First-principles data

formula	case	method	remark	result
SiI2CH2CHCH2* → CH2CHCH2* + SiI2* on the Ni/Si-terminated NiSi(010) surface (b < a < c)	-	harmonic transition-state theory on optB88-vdW//rev-vdW-DF2	the same calculation in rev-vdW-DF2 missed its lab check on barriers; further bonds break past the saddle	log10 of the forward rate constant in s⁻¹ at 200 °C -1.6; log10 of the forward rate constant in s⁻¹ at 300 °C 1.2; log10 of the forward rate constant in s⁻¹ at 400 °C 3.1; log10 of the reverse rate constant in s⁻¹ at 300 °C, per site at unit coverages 1.3
surface reaction Ir(MeNC(Me)NMe)(CO)2(a) → Ir(CH3NC(CH3)NCH2)(CO)2(a) + H(a) on Ir(111) with a preadsorbed NH density of 5.6 nm⁻²	1.61 nm² cell, Me-amd: N,N'-dimethylacetamidinate	harmonic transition-state theory on rev-vdW-DF2	this method missed its lab check on clean surfaces' barriers; the layer has a lower arrangement that the search missed; the layer rearranges into a higher form than its reference, and a lower one may exist; the search may have missed a lower arrangement of the layer; may be too fast, as any rise to the separated fragments isn't counted	log10 of the forward rate constant in s⁻¹ at 200 °C 5.1; log10 of the forward rate constant in s⁻¹ at 300 °C 6.4; log10 of the forward rate constant in s⁻¹ at 400 °C 7.3; log₁₀ of the reaction probability per gas-surface collision at 300 °C, without blocking by the layer 0.0
surface reaction CHCHCCHCHC_ads → CHCCHCHC_ads + CH_ads over Pt(111)	-	harmonic transition-state theory on optB88-vdW//rev-vdW-DF2	the same calculation in rev-vdW-DF2 missed its lab check on barriers	log10 of the forward rate constant in s⁻¹ at 200 °C 1.3; log10 of the forward rate constant in s⁻¹ at 300 °C 3.3; log10 of the forward rate constant in s⁻¹ at 400 °C 4.7; log10 of the reverse rate constant in s⁻¹ at 300 °C, per site at unit coverages 1.9
the reaction N2H4* → 2 NH2* on Ru(0001) precovered with 5.9 O per nm²	1.02 nm² cell	harmonic transition-state theory on r²SCAN+rVV10//rev-vdW-DF2	the same calculation in rev-vdW-DF2 missed its lab check on clean surfaces' barriers	log10 of the forward rate constant in s⁻¹ at 200 °C 8.5; log10 of the forward rate constant in s⁻¹ at 300 °C 9.3; log10 of the forward rate constant in s⁻¹ at 400 °C 9.9; log10 of the reverse rate constant in s⁻¹ at 300 °C, per site at unit coverages -0.5
CHC(ads) → CH(ads) + C(ads) on tetragonal MoSi2(110) with mixed Mo–Si termination	-	harmonic transition-state theory on RPBE//rev-vdW-DF2	-	log10 of the forward rate constant in s⁻¹ at 200 °C 0.0; log10 of the forward rate constant in s⁻¹ at 300 °C 2.3; log10 of the forward rate constant in s⁻¹ at 400 °C 3.9; log10 of the reverse rate constant in s⁻¹ at 300 °C, per site at unit coverages -4.7
the reaction C2H5* → C2H4* + H* on Hf/N-terminated HfN(100)	-	harmonic transition-state theory on RPBE//rev-vdW-DF2	-	log10 of the forward rate constant in s⁻¹ at 200 °C 1.7; log10 of the forward rate constant in s⁻¹ at 300 °C 3.8; log10 of the forward rate constant in s⁻¹ at 400 °C 5.2; log10 of the reverse rate constant in s⁻¹ at 300 °C, per site at unit coverages 5.3
Al(C2H5)3* + RuCl2(CO)3* → Al(C2H5)3Cl* + RuCl(CO)3* on RuAl(110) (Al/Ru termination)	-	harmonic transition-state theory on rev-vdW-DF2	this method missed its lab check on barriers; the barrier may be too low, as DFT didn't follow the whole path	log10 of the forward rate constant in site⁻¹ s⁻¹ at 200 °C and unit coverages 1.5; log10 of the forward rate constant in site⁻¹ s⁻¹ at 300 °C and unit coverages 3.4; log10 of the forward rate constant in site⁻¹ s⁻¹ at 400 °C and unit coverages 4.8
SiFI2* dissociation to SiI2* + F* on the CoSi2(110) surface exposing both Co and Si	-	harmonic transition-state theory on RPBE//rev-vdW-DF2	-	log10 of the forward rate constant in s⁻¹ at 200 °C 4.9; log10 of the forward rate constant in s⁻¹ at 300 °C 6.2; log10 of the forward rate constant in s⁻¹ at 400 °C 7.1
step HCl* → Cl* + H* on the Si-terminated Mo3Si(110) surface with a Cl precoverage of 8.9 nm⁻²	A = 1.35 nm²	harmonic transition-state theory on optB88-vdW//rev-vdW-DF2	the same calculation in rev-vdW-DF2 missed its lab check on clean surfaces' barriers; the layer rearranges into a higher form than its reference, and a lower one may exist	log10 of the forward rate constant in s⁻¹ at 200 °C -2.4; log10 of the forward rate constant in s⁻¹ at 300 °C -0.1; log10 of the forward rate constant in s⁻¹ at 400 °C 1.6; log10 of the reverse rate constant in s⁻¹ at 300 °C, per site at unit coverages 4.0; log₁₀ of the reaction probability per gas-surface collision at 300 °C, without blocking by the layer -12.4
reaction HfCpCl3* + SiCl3* → HfCpCl2* + SiCl4* on Si-terminated HfSi(210) (axes b < c < a)	-	harmonic transition-state theory on RPBE//rev-vdW-DF2	-	log10 of the forward rate constant in site⁻¹ s⁻¹ at 200 °C and unit coverages -3.0; log10 of the forward rate constant in site⁻¹ s⁻¹ at 300 °C and unit coverages -0.3; log10 of the forward rate constant in site⁻¹ s⁻¹ at 400 °C and unit coverages 1.6
CH2OH* → HCHO* + H* over the clean Al-terminated D023-ZrAl3(110) surface	-	harmonic transition-state theory on rev-vdW-DF2	this method missed its lab check on barriers	log10 of the forward rate constant in s⁻¹ at 200 °C 5.7; log10 of the forward rate constant in s⁻¹ at 300 °C 6.9; log10 of the forward rate constant in s⁻¹ at 400 °C 7.8; log10 of the reverse rate constant in s⁻¹ at 300 °C, per site at unit coverages 2.5
reaction Al(CH3)2Cl* → Al(CH3)Cl* + CH3* on Al/Ni-terminated NiAl(110) precovered with 3.0 (EtCp) per nm²	A = 1.64 nm²	harmonic transition-state theory on rev-vdW-DF2	this method missed its lab check on clean surfaces' barriers; it may split as it lands; may be too fast, as any rise to the separated fragments isn't counted	log10 of the forward rate constant in s⁻¹ at 200 °C -4.9; log10 of the forward rate constant in s⁻¹ at 300 °C -2.0; log10 of the forward rate constant in s⁻¹ at 400 °C 0.1
the reaction HF* + O* → OH* + F* on Al/Cu-terminated θ-CuAl2(101)	-	harmonic transition-state theory on optB88-vdW//rev-vdW-DF2	the same calculation in rev-vdW-DF2 missed its lab check on barriers	log10 of the forward rate constant in site⁻¹ s⁻¹ at 200 °C and unit coverages 11.2; log10 of the forward rate constant in site⁻¹ s⁻¹ at 300 °C and unit coverages 11.2; log10 of the forward rate constant in site⁻¹ s⁻¹ at 400 °C and unit coverages 11.2; log10 of the reverse rate constant in s⁻¹ at 300 °C, per site at unit coverages 5.1
dissociation of adsorbed CH3CH2I into adsorbed CH3CHI and H on Mo(110) with 2.3 preadsorbed Cp ligands per nm²	A = 1.75 nm²	harmonic transition-state theory on RPBE//rev-vdW-DF2	only an estimate, as no saddle converged; may be too fast, as any rise to the separated fragments isn't counted; a reactant or product has no intact minimum; further bonds break past the saddle	log10 of the forward rate constant in s⁻¹ at 200 °C 4.1; log10 of the forward rate constant in s⁻¹ at 300 °C 5.5; log10 of the forward rate constant in s⁻¹ at 400 °C 6.5
reaction CHC* → CH* + C* on Ru/Si-terminated CsCl-type RuSi(110) precovered with 14.4 Si per nm²	A = 0.97 nm²	harmonic transition-state theory on rev-vdW-DF2	this method missed its lab check on clean surfaces' barriers; an adsorbed state may be short-lived; the surface itself rearranges	log10 of the forward rate constant in s⁻¹ at 200 °C -6.0; log10 of the forward rate constant in s⁻¹ at 300 °C -2.6; log10 of the forward rate constant in s⁻¹ at 400 °C -0.2
elementary step SiBr3CH3* → SiBr3* + CH3* over silicon-terminated ZrSi2(021) indexed with c < a < b	-	harmonic transition-state theory on optB88-vdW//rev-vdW-DF2	the same calculation in rev-vdW-DF2 missed its lab check on barriers; only an estimate, as no saddle converged; further bonds break past the saddle	log10 of the forward rate constant in s⁻¹ at 200 °C 0.6; log10 of the forward rate constant in s⁻¹ at 300 °C 2.7; log10 of the forward rate constant in s⁻¹ at 400 °C 4.1; log10 of the reverse rate constant in s⁻¹ at 300 °C, per site at unit coverages -7.0; log10 of the reaction probability per incident gas molecule at 300 °C -9.2
reaction Si3H8* + Cl* → SiH3SiH2SiH2* + HCl* on Si-terminated MnP-type RhSi(011) (axes b < a < c) precovered with 7.6 Cl per nm²	A = 1.58 nm²	harmonic transition-state theory on RPBE//rev-vdW-DF2	an adsorbed state may be short-lived; the layer rearranges into a higher form than its reference, and a lower one may exist; may be too fast, as any rise to the separated fragments isn't counted	log10 of the forward rate constant in site⁻¹ s⁻¹ at 200 °C and unit coverages -14.1; log10 of the forward rate constant in site⁻¹ s⁻¹ at 300 °C and unit coverages -9.8; log10 of the forward rate constant in site⁻¹ s⁻¹ at 400 °C and unit coverages -6.8
*Mo(C6H6)2(NH3) → *Mo(C6H6)2 + *NH3 on β-Mo2N(001) (Mo/N-terminated)	-	harmonic transition-state theory on RPBE//rev-vdW-DF2	an adsorbate's ring lies on the surface, and has nearly left its metal; no saddle, as the path falls straight to the products	log10 of the forward rate constant in s⁻¹ at 200 °C 4.1; log10 of the forward rate constant in s⁻¹ at 300 °C 6.1; log10 of the forward rate constant in s⁻¹ at 400 °C 7.3
Si2Cl6* → SiCl2SiCl3* + Cl* step on IrSi(011) with Si termination, axes b < a < c, and 19.1 Ir per nm² preadsorbed	A = 1.57 nm²	harmonic transition-state theory on r²SCAN+rVV10//rev-vdW-DF2	the same calculation in rev-vdW-DF2 missed its lab check on clean surfaces' barriers; the surface itself rearranges; the saddle is mainly another motion than the bond's breaking; may be too fast, as any rise to the separated fragments isn't counted	log10 of the forward rate constant in s⁻¹ at 200 °C 11.1; log10 of the forward rate constant in s⁻¹ at 300 °C 11.3; log10 of the forward rate constant in s⁻¹ at 400 °C 11.4; log10 of the reaction probability per incident gas molecule at 300 °C 0.0
reaction AlH3(N(CH3)3)* → AlH2(N(CH3)3)* + H* on Al-terminated γ-TiAl(110) precovered with 8.8 Cl per nm²	A = 1.37 nm²	harmonic transition-state theory on r²SCAN+rVV10//rev-vdW-DF2	the same calculation in rev-vdW-DF2 missed its lab check on clean surfaces' barriers; the surface itself rearranges; the layer rearranges into a lower form than its reference; an adsorbed state may be short-lived; it may split as it lands; the layer has a lower arrangement that the search missed; counts from the reactant's rearranged layer; the search may have missed a lower arrangement of the layer; may include a further rebuilding of the surface; the layer is metastable; no saddle, as the path falls straight to the products; the slab's lower magnetic state isn't used; may be too fast, as any rise to the separated fragments isn't counted	log10 of the forward rate constant in s⁻¹ at 200 °C 9.7; log10 of the forward rate constant in s⁻¹ at 300 °C 10.1; log10 of the forward rate constant in s⁻¹ at 400 °C 10.4
the reaction Cu(dmap)* + H* → Cu* + Hdmap* on Al/Cu-terminated η2-CuAl(001) (axes b < c < a)	Hdmap: 1-dimethylamino-2-propanol, dmap: 1-dimethylamino-2-propoxide	harmonic transition-state theory on rev-vdW-DF2	this method missed its lab check on barriers; the saddle is only one stage's, and another may be higher; DFT didn't follow the whole path	log10 of the forward rate constant in site⁻¹ s⁻¹ at 200 °C and unit coverages -9.7; log10 of the forward rate constant in site⁻¹ s⁻¹ at 300 °C and unit coverages -5.8; log10 of the forward rate constant in site⁻¹ s⁻¹ at 400 °C and unit coverages -3.0; log10 of the reverse rate constant in s⁻¹ at 300 °C, per site at unit coverages 5.1
reaction Ni(cyclo[C(CHCH3)CHCHCHCH])(EtCp)* → Ni(EtCp)* + cyclo[C(CHCH3)CHCHCHCH]* on Al-terminated Ni2Al3(10-11)	-	harmonic transition-state theory on RPBE//rev-vdW-DF2	-	log10 of the forward rate constant in s⁻¹ at 200 °C 9.2; log10 of the forward rate constant in s⁻¹ at 300 °C 9.8; log10 of the forward rate constant in s⁻¹ at 400 °C 10.3; log10 of the reverse rate constant in s⁻¹ at 300 °C, per site at unit coverages 0.4
reaction CoCp(CO)2* → CoCp(CO)* + CO* on Co/Si-terminated CoSi(100) precovered with 5.1 CH3 per nm²	A = 1.56 nm²	harmonic transition-state theory on r²SCAN+rVV10//rev-vdW-DF2	the same calculation in rev-vdW-DF2 missed its lab check on clean surfaces' barriers; the slab's lower magnetic state isn't used; may be too fast, as any rise to the separated fragments isn't counted	log10 of the forward rate constant in s⁻¹ at 200 °C 3.0; log10 of the forward rate constant in s⁻¹ at 300 °C 4.8; log10 of the forward rate constant in s⁻¹ at 400 °C 6.1; log₁₀ of the reaction probability per gas-surface collision at 300 °C, without blocking by the layer 0.0
elementary step SiH2Cl2* → SiH2Cl* + Cl* on the Si termination of tetragonal WSi2(112) at 6.4 nm⁻² Br precoverage	A = 1.24 nm²	harmonic transition-state theory on r²SCAN+rVV10//rev-vdW-DF2	the same calculation in rev-vdW-DF2 missed its lab check on clean surfaces' barriers; the surface itself rearranges; an adsorbed state may be short-lived; the layer has a lower arrangement that the search missed	log10 of the forward rate constant in s⁻¹ at 200 °C -9.9; log10 of the forward rate constant in s⁻¹ at 300 °C -6.2; log10 of the forward rate constant in s⁻¹ at 400 °C -3.6
surface reaction SiCl2(CH3)2_ads → SiCl2CH3_ads + CH3_ads over Ni(111)	-	harmonic transition-state theory on rev-vdW-DF2	this method missed its lab check on barriers; only an estimate, as no saddle converged; further bonds break past the saddle	log10 of the forward rate constant in s⁻¹ at 200 °C 7.3; log10 of the forward rate constant in s⁻¹ at 300 °C 8.0; log10 of the forward rate constant in s⁻¹ at 400 °C 8.5; log10 of the reverse rate constant in s⁻¹ at 300 °C, per site at unit coverages 2.4; log10 of the reaction probability per incident gas molecule at 300 °C -3.7
reaction Mo((CH3)3CN)2(N(CH3)2)2* → Mo((CH3)3CN)(N(CH3)2)2* + (CH3)3CN* on Si-terminated Mo5Si3(110)	-	harmonic transition-state theory on rev-vdW-DF2	this method missed its lab check on barriers	log10 of the forward rate constant in s⁻¹ at 200 °C 1.4; log10 of the forward rate constant in s⁻¹ at 300 °C 3.1; log10 of the forward rate constant in s⁻¹ at 400 °C 4.2; log10 of the reverse rate constant in s⁻¹ at 300 °C, per site at unit coverages -10.7; log10 of the reaction probability per incident gas molecule at 300 °C -0.7
dissociation of adsorbed (CH3)2NNH2 into adsorbed CH3N(CH2)NH2 and H on Co(0001)	-	harmonic transition-state theory on optB88-vdW//rev-vdW-DF2	the same calculation in rev-vdW-DF2 missed its lab check on barriers	log10 of the forward rate constant in s⁻¹ at 200 °C 4.7; log10 of the forward rate constant in s⁻¹ at 300 °C 6.1; log10 of the forward rate constant in s⁻¹ at 400 °C 7.1; log10 of the reverse rate constant in s⁻¹ at 300 °C, per site at unit coverages 5.1; log10 of the reaction probability per incident gas molecule at 300 °C -0.6
boron-assisted abstraction RhCl(CO)2* + B* → Rh(CO)2* + BCl* on Rh(211) precovered with 10.3 B per nm²	A = 1.07 nm²	harmonic transition-state theory on rev-vdW-DF2	this method missed its lab check on clean surfaces' barriers; it may split as it lands; the surface itself rearranges; may be too fast, as any rise to the separated fragments isn't counted	log10 of the forward rate constant in site⁻¹ s⁻¹ at 200 °C and unit coverages 2.9; log10 of the forward rate constant in site⁻¹ s⁻¹ at 300 °C and unit coverages 4.7; log10 of the forward rate constant in site⁻¹ s⁻¹ at 400 °C and unit coverages 6.0
adsorbed Ti(CH3)Cl3 + adsorbed H → adsorbed Ti(CH3)Cl2 + adsorbed HCl on Al-terminated Al3Ti(110)	-	harmonic transition-state theory on RPBE//rev-vdW-DF2	DFT didn't follow the whole path	log10 of the forward rate constant in site⁻¹ s⁻¹ at 200 °C and unit coverages -3.3; log10 of the forward rate constant in site⁻¹ s⁻¹ at 300 °C and unit coverages -0.2; log10 of the forward rate constant in site⁻¹ s⁻¹ at 400 °C and unit coverages 1.9; log10 of the reverse rate constant in s⁻¹ at 300 °C, per site at unit coverages 8.8
surface step TaI5* + Al* → TaI4* + AlI* on the Al-terminated Al3Ta(110) surface carrying 17.2 preadsorbed Al per nm²	A = 1.4 nm²	harmonic transition-state theory on r²SCAN+rVV10//rev-vdW-DF2	the same calculation in rev-vdW-DF2 missed its lab check on clean surfaces' barriers; the surface itself rearranges; close to its periodic image, so may depend on the cell's size; the barrier may be too low, as DFT didn't follow the whole path; a lower minimum lies just before the saddle; DFT didn't follow the whole path; may be too fast, as any rise to the separated fragments isn't counted	log10 of the forward rate constant in site⁻¹ s⁻¹ at 200 °C and unit coverages 10.7; log10 of the forward rate constant in site⁻¹ s⁻¹ at 300 °C and unit coverages 11.0; log10 of the forward rate constant in site⁻¹ s⁻¹ at 400 °C and unit coverages 11.3